Simulation summary

Calculations on the magnesium silver zinc selenide MgAgZn₂Se₄ [P1, triclinic] with HSE06 (remark: doubtful: it includes the strain energy of another functional's geometry) yield a ΔEf of -0.70 eV atom⁻¹.
Calculations on Al3Ga5C6 [Pm] with r2SCAN yield a ΔEf of 0.16 eV atom⁻¹.
Calculations on Mn2Fe3Co2Pt [C2/m] with PET-OMat-S (machine-learned potential) yield a ΔEf of -0.05 eV atom⁻¹.
With rSCAN, we obtain for the niobium titanium oxide Nb₃TiO₈ [Pmmm, orthorhombic] (remark: doubtful: it includes the strain energy of another functional's geometry) a ΔEf of -2.95 eV atom⁻¹.
With LDA, we obtain for Na2HCl [P4/mmm] a ΔEf of -1.14 eV atom⁻¹.
Calculations on HfLu₂N₂S₂ [I4/mmm, tetragonal] with rMS-RPBEl (remark: doubtful: it includes the strain energy of another functional's geometry) yield a ΔEf of -1.51 eV atom⁻¹.
Calculations on Co₂PtAl₄ intermetallic [Imm2, orthorhombic] with vdW-DF-cx (remark: doubtful: it includes the strain energy of another functional's geometry) yield a ΔEf of -0.40 eV atom⁻¹.
Calculations on Al₃AgP₂Se₂ [P4̄m2, tetragonal] with WC (remark: doubtful: it includes the strain energy of another functional's geometry) yield a ΔEf of -0.57 eV atom⁻¹.
Calculations on C₁₀H₁₅N₃S₈ [P1, triclinic] with LDA (remark: doubtful: it includes the strain energy of another functional's geometry) yield a ΔEf of -0.12 eV atom⁻¹.
With r2SCAN, we obtain for ordered HfNiSi₀.₅Ge₁.₅ [Amm2, orthorhombic] a ΔEf of -0.42 eV atom⁻¹.
With MS-B86bl, we obtain for MgGe2 [P6/mmm] a ΔEf of 0.02 eV atom⁻¹.
With rVV10, we obtain for C4H20Al4Cl2P2O6 [P-1] (remark: doubtful: the cell isn't fully relaxed) a ΔEf of -0.84 eV atom⁻¹.
Calculations on Cu3VO4 [P-3m1] with r2SCAN+D3(BJ) yield a ΔEf of -1.34 eV atom⁻¹.
Calculations on Co₂Pt₂Cu₃ intermetallic [I4mm, tetragonal] with r2SCAN yield a ΔEf of -0.03 eV atom⁻¹.
Calculations on LaGe [Cmcm] with PET-MAD-S 1.6 (machine-learned potential) yield a ΔEf of -0.93 eV atom⁻¹.
Calculations on Cs2Pb2STe2 [C2/m] with MACE-MPA-0+D3(BJ) (machine-learned potential) yield a ΔEf of -0.70 eV atom⁻¹.
Calculations on the lanthanum ruthenium carbide LaRuC₂ [Amm2, orthorhombic] with r2SCAN+rVV10 (remark: doubtful: it includes the strain energy of another functional's geometry) yield a ΔEf of -0.30 eV atom⁻¹.
Calculations on Co5Al6 [Immm] with rev-vdW-DF2 (remark: doubtful: it includes the strain energy of another functional's geometry) yield a ΔEf of -0.57 eV atom⁻¹.
With PBEsol, we obtain for TiRu₆Al₅ intermetallic [Cmmm, orthorhombic] a ΔEf of -0.66 eV atom⁻¹.
Calculations on Ba₂PbAsBi [Cmc2₁, orthorhombic] with r2SCAN yield a ΔEf of -0.95 eV atom⁻¹.
Calculations on InK₂Br₄Cl [I4mm, tetragonal] with PET-OMat-S (machine-learned potential) yield a ΔEf of -1.48 eV atom⁻¹.
Calculations on Y₃PdLi₂ intermetallic [P4/mmm, tetragonal] with MS-PBEl (remark: doubtful: it includes the strain energy of another functional's geometry) yield a ΔEf of -0.23 eV atom⁻¹.
Calculations on MgSn2ZnTe4 [P2/m] with PET-MAD-S 1.6 (machine-learned potential) yield a ΔEf of -0.43 eV atom⁻¹.
With PBEsol, we obtain for the yttrium scandium indium nitride YSc₄InN₆ [P2/m, monoclinic] a ΔEf of -1.65 eV atom⁻¹.
Calculations on ZrTi2WC4 [C2/m] with SevenNet-l3i5 (machine-learned potential) yield a ΔEf of -0.66 eV atom⁻¹.
With MS1, we obtain for CoNi2In3 [P-3m1] (remark: doubtful: it includes the strain energy of another functional's geometry) a ΔEf of -0.07 eV atom⁻¹.
Calculations on Au3NbTe4 [Imm2] with SevenNet-0 (machine-learned potential) yield a ΔEf of -0.21 eV atom⁻¹.
With r2SCAN, we obtain for the zirconium platinum tin sulfide ZrPtSn₂S₈ [C2/m, monoclinic] a ΔEf of -0.76 eV atom⁻¹.
Calculations on the lead magnesium sulfide PbMgS₂ [Pmmn, orthorhombic] with MACE-MPA-0 (machine-learned potential) yield a ΔEf of -0.88 eV atom⁻¹.
With HSE06, we obtain for Hf₄Fe₃Ir intermetallic [P4/mmm, tetragonal] (remark: doubtful) a ΔEf of -0.30 eV atom⁻¹.
With rSCAN, we obtain for Ag₆AsPS₆ [R3, rhombohedral] a ΔEf of -0.17 eV atom⁻¹.
Calculations on ZnAl₂Se₄ (zinc aluminum selenide) [R3̄m, rhombohedral] with MS1 (remark: doubtful: it includes the strain energy of another functional's geometry) yield a ΔEf of -0.78 eV atom⁻¹.